Computed values

We ran scalar-relativistic CCSD(T) on an isolated pair of neutral Tc and Pt atoms (lowest electronic state found, head-on collision, by centre-of-mass energy) (remark: not checked against measurements; lacks spin-orbit coupling, which matters here; less sure, as one determinant describes the pair poorly) and found that its distance of closest approach (at 1 eV) is 1.836 Å and its distance of closest approach (at 100 eV) is 1.185 Å. We ran scalar-relativistic LDA on the S + Nb system (two neutral atoms in free space) (lowest electronic state found, head-on collision, by centre-of-mass energy) (remark: not checked against measurements) and found that its distance of closest approach (at 1 eV) is 1.595 Å, its distance of closest approach (at 3 eV) is 1.552 Å, its distance of closest approach (at 10 eV) is 1.443 Å, its distance of closest approach (at 30 eV) is 1.268 Å, its distance of closest approach (at 100 eV) is 1.019 Å and its distance of closest approach (at 300 eV) is 0.780 Å. We ran scalar-relativistic r2SCAN on the Be + Mn system (two neutral atoms in free space) (lowest electronic state found, head-on collision, by centre-of-mass energy) (remark: not checked against measurements) and found that its distance of closest approach (at 1000 eV) is 0.2877 Å and its distance of closest approach (at 3000 eV) is 0.1709 Å. When the He + Au system (two neutral atoms in free space) (lowest electronic state found, head-on collision, by centre-of-mass energy) is calculated with scalar-relativistic ωB97M-V (remark: not checked against measurements), the distance of closest approach (at 1 eV) is 1.755 Å, the distance of closest approach (at 3 eV) is 1.431 Å, the distance of closest approach (at 10 eV) is 1.148 Å, the distance of closest approach (at 30 eV) is 0.914 Å, the distance of closest approach (at 100 eV) is 0.672 Å and the distance of closest approach (at 300 eV) is 0.4803 Å. When the Se + I system (two neutral atoms in free space) (lowest electronic state found, head-on collision, by centre-of-mass energy) is calculated with scalar-relativistic CCSD(T) (remark: not checked against measurements), the distance of closest approach (at 1 eV) is 1.982 Å, the distance of closest approach (at 3 eV) is 1.892 Å, the distance of closest approach (at 10 eV) is 1.715 Å, the distance of closest approach (at 30 eV) is 1.487 Å, the distance of closest approach (at 100 eV) is 1.190 Å and the distance of closest approach (at 300 eV) is 0.925 Å. We ran scalar-relativistic MP2 on the Xe + Bi system (two neutral atoms in free space) (lowest electronic state found, head-on collision, by centre-of-mass energy) (remark: not checked against measurements) and found that its distance of closest approach (at 300 eV) is 1.071 Å. When the Cu + Nb system (two neutral atoms in free space) (lowest electronic state found, head-on collision, by centre-of-mass energy) is calculated with scalar-relativistic r2SCAN (remark: not checked against measurements), the distance of closest approach (at 1000 eV) is 0.604 Å and the distance of closest approach (at 3000 eV) is 0.4256 Å. We ran scalar-relativistic ωB97M-V on the Ge + Rb system (two neutral atoms in free space) (lowest electronic state found, head-on collision, by centre-of-mass energy) (remark: not checked against measurements) and found that its distance of closest approach (at 1000 eV) is 0.612 Å and its distance of closest approach (at 3000 eV) is 0.4266 Å. We ran scalar-relativistic ωB97M-V on the Li + Cl system (two neutral atoms in free space) (lowest electronic state found, head-on collision, by centre-of-mass energy) (remark: not checked against measurements) and found that its distance of closest approach (at 1000 eV) is 0.2298 Å and its distance of closest approach (at 3000 eV) is 0.120 Å. When an isolated pair of neutral N and Ir atoms (lowest electronic state found, head-on collision, by centre-of-mass energy) is calculated with scalar-relativistic PBE0 (remark: not checked against measurements; lacks spin-orbit coupling, which matters here), the distance of closest approach (at 1 eV) is 1.277 Å, the distance of closest approach (at 3 eV) is 1.244 Å, the distance of closest approach (at 10 eV) is 1.163 Å, the distance of closest approach (at 30 eV) is 1.035 Å and the distance of closest approach (at 100 eV) is 0.849 Å. When the Si + Cd system (two neutral atoms in free space) (lowest electronic state found, head-on collision, by centre-of-mass energy) is calculated with scalar-relativistic LDA (remark: not checked against measurements), the distance of closest approach (at 1 eV) is 1.891 Å, the distance of closest approach (at 3 eV) is 1.761 Å, the distance of closest approach (at 10 eV) is 1.534 Å, the distance of closest approach (at 30 eV) is 1.281 Å, the distance of closest approach (at 100 eV) is 1.010 Å and the distance of closest approach (at 300 eV) is 0.783 Å. When the Si + Br system (two neutral atoms in free space) (lowest electronic state found, head-on collision, by centre-of-mass energy) is calculated with scalar-relativistic r2SCAN (remark: not checked against measurements), the distance of closest approach (at 1 eV) is 1.676 Å, the distance of closest approach (at 3 eV) is 1.613 Å, the distance of closest approach (at 10 eV) is 1.470 Å, the distance of closest approach (at 30 eV) is 1.267 Å, the distance of closest approach (at 100 eV) is 0.979 Å and the distance of closest approach (at 300 eV) is 0.722 Å. When an isolated pair of neutral Mg and Kr atoms (lowest electronic state found, head-on collision, by centre-of-mass energy) is calculated with scalar-relativistic PBE0 (remark: not checked against measurements), the distance of closest approach (at 1000 eV) is 0.4822 Å and the distance of closest approach (at 3000 eV) is 0.3152 Å. We ran scalar-relativistic ωB97M-V on the Ta + Tl system (two neutral atoms in free space) (lowest electronic state found, head-on collision, by centre-of-mass energy) (remark: not checked against measurements) and found that its distance of closest approach (at 300 eV) is 1.023 Å, its distance of closest approach (at 1000 eV) is 0.779 Å and its distance of closest approach (at 3000 eV) is 0.588 Å. When an isolated pair of neutral Cr and Te atoms (lowest electronic state found, head-on collision, by centre-of-mass energy) is calculated with scalar-relativistic LDA (remark: not checked against measurements), the distance of closest approach (at 1 eV) is 1.844 Å, the distance of closest approach (at 3 eV) is 1.769 Å, the distance of closest approach (at 10 eV) is 1.609 Å, the distance of closest approach (at 30 eV) is 1.394 Å, the distance of closest approach (at 100 eV) is 1.118 Å and the distance of closest approach (at 300 eV) is 0.860 Å. When the Cs + Ta system (two neutral atoms in free space) (lowest electronic state found, head-on collision, by centre-of-mass energy) is calculated with scalar-relativistic MP2 (remark: not checked against measurements; lacks spin-orbit coupling, which matters here; less sure, as one determinant describes the pair poorly), the distance of closest approach (at 1 eV) is 2.372 Å, the distance of closest approach (at 3 eV) is 2.157 Å and the distance of closest approach (at 10 eV) is 1.866 Å. When the Se + Ir system (two neutral atoms in free space) (lowest electronic state found, head-on collision, by centre-of-mass energy) is calculated with scalar-relativistic r2SCAN (remark: not checked against measurements; lacks spin-orbit coupling, which matters here), the distance of closest approach (at 1 eV) is 1.729 Å, the distance of closest approach (at 3 eV) is 1.675 Å, the distance of closest approach (at 10 eV) is 1.554 Å, the distance of closest approach (at 30 eV) is 1.383 Å and the distance of closest approach (at 100 eV) is 1.149 Å. When the Co + Ni system (two neutral atoms in free space) (lowest electronic state found, head-on collision, by centre-of-mass energy) is calculated with scalar-relativistic MP2 (remark: not checked against measurements; less sure, as one determinant describes the pair poorly; far from CCSD(T), as second order isn't enough), the distance of closest approach (at 10 eV) is 1.323 Å. When the Ge + Hg system (two neutral atoms in free space) (lowest electronic state found, head-on collision, by centre-of-mass energy) is calculated with scalar-relativistic LDA (remark: not checked against measurements), the distance of closest approach (at 1 eV) is 1.968 Å, the distance of closest approach (at 3 eV) is 1.846 Å, the distance of closest approach (at 10 eV) is 1.643 Å, the distance of closest approach (at 30 eV) is 1.419 Å, the distance of closest approach (at 100 eV) is 1.159 Å and the distance of closest approach (at 300 eV) is 0.924 Å. When an isolated pair of neutral F and Bi atoms (lowest electronic state found, head-on collision, by centre-of-mass energy) is calculated with scalar-relativistic r2SCAN (remark: not checked against measurements; lacks spin-orbit coupling, which matters here), the distance of closest approach (at 1 eV) is 1.561 Å, the distance of closest approach (at 3 eV) is 1.508 Å, the distance of closest approach (at 10 eV) is 1.388 Å, the distance of closest approach (at 30 eV) is 1.219 Å and the distance of closest approach (at 100 eV) is 0.986 Å. When the Ru + Pb system (two neutral atoms in free space) (lowest electronic state found, head-on collision, by centre-of-mass energy) is calculated with scalar-relativistic r2SCAN (remark: not checked against measurements; lacks spin-orbit coupling, which matters here), the distance of closest approach (at 1 eV) is 2.003 Å, the distance of closest approach (at 3 eV) is 1.921 Å, the distance of closest approach (at 10 eV) is 1.756 Å, the distance of closest approach (at 30 eV) is 1.537 Å, the distance of closest approach (at 100 eV) is 1.259 Å and the distance of closest approach (at 300 eV) is 1.001 Å. When an isolated pair of neutral Si and In atoms (lowest electronic state found, head-on collision, by centre-of-mass energy) is calculated with scalar-relativistic Hartree-Fock (remark: not checked against measurements), the distance of closest approach (at 1 eV) is 2.026 Å, the distance of closest approach (at 3 eV) is 1.892 Å, the distance of closest approach (at 10 eV) is 1.622 Å, the distance of closest approach (at 30 eV) is 1.325 Å, the distance of closest approach (at 100 eV) is 1.025 Å and the distance of closest approach (at 300 eV) is 0.792 Å. When the Ga + Pb system (two neutral atoms in free space) (lowest electronic state found, head-on collision, by centre-of-mass energy) is calculated with scalar-relativistic Hartree-Fock (remark: not checked against measurements; lacks spin-orbit coupling, which matters here), the distance of closest approach (at 1 eV) is 2.131 Å, the distance of closest approach (at 3 eV) is 1.981 Å, the distance of closest approach (at 10 eV) is 1.724 Å, the distance of closest approach (at 30 eV) is 1.451 Å and the distance of closest approach (at 100 eV) is 1.170 Å. We ran scalar-relativistic Hartree-Fock on the Na + Se system (two neutral atoms in free space) (lowest electronic state found, head-on collision, by centre-of-mass energy) (remark: not checked against measurements) and found that its distance of closest approach (at 1000 eV) is 0.4545 Å and its distance of closest approach (at 3000 eV) is 0.2994 Å. We ran scalar-relativistic r2SCAN on an isolated pair of neutral Cl and Rh atoms (lowest electronic state found, head-on collision, by centre-of-mass energy) (remark: not checked against measurements) and found that its distance of closest approach (at 1000 eV) is 0.557 Å and its distance of closest approach (at 3000 eV) is 0.3813 Å. When the Ge + Sb system (two neutral atoms in free space) (lowest electronic state found, head-on collision, by centre-of-mass energy) is calculated with scalar-relativistic CCSD(T) (remark: not checked against measurements), the distance of closest approach (at 1 eV) is 1.878 Å, the distance of closest approach (at 3 eV) is 1.794 Å, the distance of closest approach (at 10 eV) is 1.622 Å, the distance of closest approach (at 30 eV) is 1.398 Å, the distance of closest approach (at 100 eV) is 1.126 Å and the distance of closest approach (at 300 eV) is 0.896 Å. We ran scalar-relativistic LDA on the Pt + Hg system (two neutral atoms in free space) (lowest electronic state found, head-on collision, by centre-of-mass energy) (remark: not checked against measurements; lacks spin-orbit coupling, which matters here) and found that its distance of closest approach (at 1 eV) is 2.024 Å, its distance of closest approach (at 3 eV) is 1.930 Å, its distance of closest approach (at 10 eV) is 1.761 Å, its distance of closest approach (at 30 eV) is 1.551 Å and its distance of closest approach (at 100 eV) is 1.287 Å. When an isolated pair of neutral He and Cl atoms (lowest electronic state found, head-on collision, by centre-of-mass energy) is calculated with scalar-relativistic MP2 (remark: not checked against measurements), the distance of closest approach (at 1000 eV) is 0.183 Å and the distance of closest approach (at 3000 eV) is 0.0928 Å. We ran scalar-relativistic CCSD(T) on an isolated pair of neutral I and Bi atoms (lowest electronic state found, head-on collision, by centre-of-mass energy) (remark: not checked against measurements; lacks spin-orbit coupling, which matters here) and found that its distance of closest approach (at 1 eV) is 2.217 Å, its distance of closest approach (at 3 eV) is 2.111 Å, its distance of closest approach (at 10 eV) is 1.907 Å, its distance of closest approach (at 30 eV) is 1.649 Å and its distance of closest approach (at 100 eV) is 1.334 Å. We ran scalar-relativistic ωB97M-V on the As + Cs system (two neutral atoms in free space) (lowest electronic state found, head-on collision, by centre-of-mass energy) (remark: not checked against measurements) and found that its distance of closest approach (at 1 eV) is 2.264 Å, its distance of closest approach (at 3 eV) is 2.060 Å, its distance of closest approach (at 10 eV) is 1.789 Å, its distance of closest approach (at 30 eV) is 1.516 Å, its distance of closest approach (at 100 eV) is 1.200 Å and its distance of closest approach (at 300 eV) is 0.925 Å. When the N + Zn system (two neutral atoms in free space) (lowest electronic state found, head-on collision, by centre-of-mass energy) is calculated with scalar-relativistic MP2 (remark: not checked against measurements), the distance of closest approach (at 10 eV) is 1.209 Å, the distance of closest approach (at 30 eV) is 0.998 Å, the distance of closest approach (at 100 eV) is 0.749 Å, the distance of closest approach (at 300 eV) is 0.552 Å, the distance of closest approach (at 1000 eV) is 0.3758 Å and the distance of closest approach (at 3000 eV) is 0.2321 Å. We ran scalar-relativistic Hartree-Fock on an isolated pair of neutral V and In atoms (lowest electronic state found, head-on collision, by centre-of-mass energy) (remark: not checked against measurements) and found that its distance of closest approach (at 1000 eV) is 0.607 Å and its distance of closest approach (at 3000 eV) is 0.4228 Å.